Simulation summary

r2SCAN meta-GGA gives BaCaSiO4 [P212121] a shear modulus of elasticity of 41 GPa and an elastic modulus of 104 GPa.
r2SCAN+rVV10 gives Hg2PdSb2F18 [P-3] a shear modulus of elasticity of 10 GPa and an elastic modulus of 26 GPa.
DFT (PBEsol) predicts that 2H-AgAlO2 has a shear modulus of elasticity of 65 GPa and an elastic modulus of 172 GPa.
r2SCAN meta-GGA predicts that the copper aluminum arsenide Cu24Al7As [Pm-3m] has a shear modulus of elasticity of 48 GPa and an elastic modulus of 131 GPa.
r2SCAN+rVV10 gives K3Al2H6F3 [P63/m] a shear modulus of elasticity of 5.3 GPa and an elastic modulus of 13 GPa.
r2SCAN meta-GGA predicts that TlBO2 [R-3c] has a shear modulus of elasticity of 8 GPa and an elastic modulus of 23 GPa.
DFT (PBEsol) gives BiAsO4 [P21/m] a shear modulus of elasticity of 27 GPa and an elastic modulus of 68 GPa.
r2SCAN meta-GGA predicts that Na4Li3Ag2Mg3Te8 [P1] has a shear modulus of elasticity of 10 GPa and an elastic modulus of 28 GPa.
r2SCAN meta-GGA predicts that the lutetium scandium oxide LuScO2 [R-3m] has a shear modulus of elasticity of 60 GPa and an elastic modulus of 157 GPa.
r2SCAN+D4 gives Lu6Y4Te15 [C2/m] a shear modulus of elasticity of 17 GPa and an elastic modulus of 43 GPa.
r2SCAN meta-GGA gives Co2OsAl3 [P-3m1] a shear modulus of elasticity of 135 GPa and an elastic modulus of 332 GPa.
r2SCAN+D4 gives Li3SbTe3 [Pna21] a shear modulus of elasticity of 9 GPa and an elastic modulus of 23 GPa.
r2SCAN meta-GGA predicts that the lanthanum yttrium oxide LaY2O4 [Cmcm] has a shear modulus of elasticity of 73 GPa and an elastic modulus of 188 GPa.
r2SCAN+rVV10 gives Bi2CrV2WO14 [P-1] a shear modulus of elasticity of 38 GPa and an elastic modulus of 97 GPa.
DFT-LDA gives Th3P4-type Th3As4 a shear modulus of elasticity of 60 GPa and an elastic modulus of 152 GPa.
r2SCAN meta-GGA gives intermetallic Er4Lu3Pd4 [I4/mmm] a shear modulus of elasticity of 34 GPa and an elastic modulus of 89 GPa.
r2SCAN meta-GGA predicts that the tantalum niobium boride TaNb2B6 [P6/mmm] has a shear modulus of elasticity of 211 GPa and an elastic modulus of 514 GPa.
r2SCAN meta-GGA predicts that the lithium niobium oxide Li7Nb9O18 [Cm] has a shear modulus of elasticity of 54 GPa and an elastic modulus of 141 GPa.
DFT (PBEsol) predicts that Sc6Ta3C6S2Br [P-3m1] has a shear modulus of elasticity of 119 GPa and an elastic modulus of 289 GPa.
DFT (PBEsol) gives the scandium gallium tungsten oxide ScGaW3O12 [P213] a shear modulus of elasticity of 24 GPa and an elastic modulus of 60 GPa.
r2SCAN meta-GGA gives Y4ON3 [Pm-3m] a shear modulus of elasticity of 125 GPa and an elastic modulus of 302 GPa.
r2SCAN meta-GGA predicts that the lithium silver aluminum sulfide LiAgAl2S4 [I-4] has a shear modulus of elasticity of 23 GPa and an elastic modulus of 62 GPa.
r2SCAN meta-GGA gives the titanium tin oxide Ti11SnO24 [P-31m] a shear modulus of elasticity of 117 GPa and an elastic modulus of 298 GPa.
r2SCAN meta-GGA predicts that CoGa5(BO3)6 [P321] has a shear modulus of elasticity of 123 GPa and an elastic modulus of 311 GPa.
r2SCAN meta-GGA gives Si3O6S [P21] a shear modulus of elasticity of 34 GPa and an elastic modulus of 70 GPa.
r2SCAN meta-GGA predicts that Zn2Sn3Ta2O13 [P-1] has a shear modulus of elasticity of 79 GPa and an elastic modulus of 207 GPa.
r2SCAN meta-GGA predicts that Ra2B2O5 [P21/c] has a shear modulus of elasticity of 17 GPa and an elastic modulus of 47 GPa.
r2SCAN+rVV10 predicts that Mg2In4SeS7 [Cm] has a shear modulus of elasticity of 28 GPa and an elastic modulus of 74 GPa.
r2SCAN meta-GGA predicts that GdAg7CdSn3Te4Se8 [P1] has a shear modulus of elasticity of 10 GPa and an elastic modulus of 28 GPa.
r2SCAN+rVV10 predicts that AgSb2Te3Cl [P21/m] has a shear modulus of elasticity of 14 GPa and an elastic modulus of 36 GPa.
r2SCAN+rVV10 gives the cesium tin telluride Cs2SnTe3 [Cmce] a shear modulus of elasticity of 7 GPa and an elastic modulus of 18 GPa.
r2SCAN+rVV10 predicts that Sb7Te [C2/m] has a shear modulus of elasticity of 20 GPa and an elastic modulus of 54 GPa.